Simulation summary

According to r2SCAN+rVV10, CsTbO2 (space group P63/mmc) (remark: 4f moments left out) has a magnetic moment per atom of 0.00 μ_B/atom. At the r2SCAN level, Ag2CrF8 (space group P-1) shows a B0 of 65 GPa. According to r2SCAN+rVV10, a Sc5Sb4Se(103) slab (space group Immm) has an E_vac − EF of 4.09 eV. According to r2SCAN, V6AlSn (space group Pm-3) has a magnetic moment per atom of 0.00 μ_B/atom. According to r2SCAN+rVV10, the (311) surface of sulvanite-type Cu3TaSe4 (space group P-43m) (remark: may be polar) has a surface energy σ of 0.79 J/m². At the a learned potential, harmonic, on a structure that the potential relaxed and DFT didn't level, ordered ZrSe1.5S1.5 (space group Pm) shows a lowest Γ-point optical phonon frequency from a machine-learned potential (negative if imaginary) of 46 cm⁻¹, a MLIP highest zone-center phonon frequency without the non-analytical correction of 433 cm⁻¹, a MLIP-predicted frequency of the softest cell-doubling mode (negative for an unstable mode) of 15 cm⁻¹, a frequency of the most unstable phonon mode with a machine-learned interatomic potential (negative, or 0 if all modes are stable) of 0 cm⁻¹, a MLIP maximum phonon frequency of 445 cm⁻¹ and an average phonon frequency from a machine-learning interatomic potential of 202 cm⁻¹. According to HSE06, La3AsS6 (space group Cmc21) has a calculated band gap Eg of 2.63 eV. According to r2SCAN, CaFeO2 (space group P-421m) has a calculated band gap Eg of 1.07 eV. At the r2SCAN level, Sc6Ir7Ga16 (space group Fm-3m) shows a B0 of 145 GPa. At the r2SCAN+rVV10, from the Fermi surface level, ordered RhIn0.75Ga0.25 (space group P4/mmm) shows an average plasma frequency of 4.99 eV. According to r2SCAN+rVV10, an AgInSnS4(110) slab (space group Imma) has a surface energy σ of 0.56 J/m². At the r2SCAN+rVV10, quasi-harmonic to first order level, Sc2SbTe (space group P63/mmc) shows a mean linear thermal expansion coefficient at 300 K from r2SCAN of 11.4 ppm/K, a mean αL (r²SCAN, 300–1000 K) of 12.0 ppm/K, a thermodynamic Gruneisen parameter γth at T = 300 K from the r2SCAN meta-GGA of 1.51 and an αV BT (300 K, r²SCAN) of 2.38 MPa/K. According to ensemble Monte Carlo (on r2SCAN's valleys corrected by HSE06), Cu2BeGeS4 (space group I-4) (bands: hse06, direction: fastest, kelvin: 300, field: 100, length: 50) has a longitudinal electron mobility (∥ E, Monte Carlo) of 180 cm2/V·s. According to r2SCAN, at 300 K with vibrations, MnPd2 (space group Pnma) has a vibrationally corrected r²SCAN volume at 300 K of 15.04 Å3/atom. According to r2SCAN+rVV10, Cu2ZnSiTe3S (space group Cm) has a volume of 23.9 Å3/atom. At the r2SCAN+rVV10 level, CoSc7Cl12 (space group R-3) shows a mass density of 2.92 g/cm3, a ΔE vs. competing phases of -44 meV per atom and a cohesive energy of 4.65 eV atom⁻¹. According to Boltzmann equation in r2SCAN+rVV10, with Bi's mass set to 74.9, Al2BiSb (space group P-4m2) (temperature: 300, mass of: Bi, mass: 74.9) has a relative coherence contribution to the lattice thermal conductivity at 300 K (BTE, r2SCAN, one element's mass changed) of 0.00 %, a relative weight of four-phonon processes in the scattering of heat-conducting phonons at 300 K after changing the mass of one atomic species (r2SCAN Boltzmann transport) of 20.0 %, a mean free path above which phonons carry half of the heat at 300 K (Boltzmann transport equation, r²SCAN, altered mass for one element) of 419.9 nm, a r2SCAN phonon thermal conductivity in the a direction at 300 K from Boltzmann transport theory with one element's mass artificially altered of 37.80 W/mK, a r2SCAN lattice thermal conductivity κ_lat in the b direction at 300 K from the Boltzmann transport equation with one element's mass altered of 37.80 W/mK and a r²SCAN Boltzmann transport lattice thermal conductivity κ_lat along c at 300 K with an artificial mass for one element of 33.40 W/mK. At the r2SCAN+rVV10 level, InSb2Te (space group P-3m1) shows a rigidity modulus of 16 GPa and a Young's modulus of 39 GPa. At the r2SCAN level, BaGa2O4 (space group P21/m) shows a mass density of 6.15 g/cm3, a ΔE vs. competing phases of 109 meV per atom and a cohesive energy of 5.03 eV atom⁻¹. At the r2SCAN with independent particles and HSE06's gap, at long wavelengths level, Cs2P2S6 (space group Immm) shows a static birefringence Δn (IPA) of 0.190 and a long-wavelength refractive index (IPA) of 2.04. According to G0W0 from r2SCAN, Tl2Ti4O9 (space group C2/m) has a calculated smallest vertical QP gap minus fundamental QP gap (G₀W₀ without e–h interaction) of 0.03 eV. At the r2SCAN+U+rVV10, quasi-harmonic to first order level, MnBr2 (space group P-3m1) shows a r2SCAN+U mean linear CTE at 300 K of 22.9 ppm/K, a r2SCAN+U Grüneisen parameter γ at 300 K of 0.86 and a r2SCAN+U thermal pressure coefficient at 300 K of 1.27 MPa/K. According to r2SCAN, AgCuHgSnTe4 (space group I-4) has a mass density of 6.48 g/cm3, a ΔE vs. competing phases of -2 meV per atom and a cohesive energy of 2.63 eV atom⁻¹. According to r2SCAN+rVV10, Ca2P2Se6 (space group P21/c) has a BTE-calculated LTC along the a axis at 300 K using r2SCAN of 1.18 W/mK, a κL along b at 300 K (r2SCAN, phonon BTE) of 1.24 W/mK, a κL along c at 300 K (r2SCAN-BTE) of 1.13 W/mK, a mean free path above which phonons carry half of the heat at 300 K (Boltzmann transport, r²SCAN) of 22.0 nm, a κL (avg., isotopically pure, 300 K, r2SCAN-BTE) of 1.15 W/mK and a four-phonon scattering rate of heat-carrying phonons normalized to their total rate at 300 K (Boltzmann equation, r2SCAN functional) of 10.8 %.